Computed values

DFT (PBEsol) run on Cu3Au2 (110) (Immm, No. 71), film thickness 8.6 Å finished: density of states within about 0.2 eV of the Fermi level = 0.327 states/eV per atom